Calculated properties

Task: estimate the r2SCAN result for Ni₂MgLa₂ (space group Cmmm).
Answer: nearest-neighbour spacing d(Ni–Ni) 2.48 Å, NN La–Ni separation 2.94 Å and NN Mg–Ni separation 3.06 Å

Q: What does r2SCAN give for LaPd5Sb2 (space group Immm)?
A: The NN Pd–Sb separation is 2.58 Å and the NN La–Pd separation is 3.35 Å.

Task: estimate the r2SCAN result for Al₄Mn (space group Cm).
Answer: NN Mn–Al separation 2.43 Å and nearest-neighbour spacing d(Al–Al) 2.56 Å

Task: estimate the r2SCAN result for SrAuScS3 (space group Pnma).
Answer: NN Au–S separation 2.50 Å, NN Sc–S separation 2.56 Å and NN Sr–S separation 2.97 Å

Q: What does r2SCAN+rVV10 give for Y₃Te₄ (space group C2/m)?
A: The NN Y–Te separation is 3.02 Å.

Q: What does r2SCAN+rVV10 give for CoPt3Se8 (space group R-3m)?
A: The NN Co–Se separation is 2.39 Å and the NN Pt–Se separation is 2.49 Å.

Task: estimate the r2SCAN+rVV10 result for RbCs₂P₂ (space group C2/c).
Answer: nearest-neighbour spacing d(P–P) 2.15 Å, NN Rb–P separation 3.49 Å and NN Cs–P separation 3.57 Å

Task: estimate the r2SCAN result for Ce₄O₃N (space group Pm3̄m).
Answer: NN Ce–N separation 2.52 Å and NN Ce–O separation 2.52 Å

Q: What does r2SCAN give for Zr4Pt2O (space group I4/mmm)?
A: The NN Zr–O separation is 2.16 Å and the NN Zr–Pt separation is 2.53 Å.

Task: estimate the r2SCAN result for IrSrKO₃ (space group C2/m).
Answer: NN Ir–O separation 1.93 Å, NN Sr–O separation 2.48 Å and NN K–O separation 2.71 Å

Task: estimate the r2SCAN result for Sn₅In₂ (space group R3̄m).
Answer: nearest-neighbour spacing d(Sn–Sn) 3.22 Å and NN In–Sn separation 3.25 Å

Task: estimate the r2SCAN+rVV10 result for Cs2GeTe3 (space group C2/m).
Answer: NN Ge–Te separation 2.53 Å and NN Cs–Te separation 3.73 Å

Task: estimate the r2SCAN result for Au₅Pd₆La (space group Immm).
Answer: NN Pd–Au separation 2.77 Å and NN La–Pd separation 2.90 Å

Task: estimate the r2SCAN+rVV10 result for ZrBaS₃ (space group C2/m).
Answer: NN Zr–S separation 2.55 Å and NN Ba–S separation 3.18 Å

Q: What does r2SCAN give for Li2MgTl (space group Fm-3m)?
A: The NN Li–Mg separation is 2.90 Å and the NN Li–Tl separation is 2.90 Å.

Task: estimate the r2SCAN result for ZrHfMg₁₄ (space group Pm).
Answer: nearest-neighbour spacing d(Mg–Mg) 2.96 Å and NN Hf–Zr separation 3.06 Å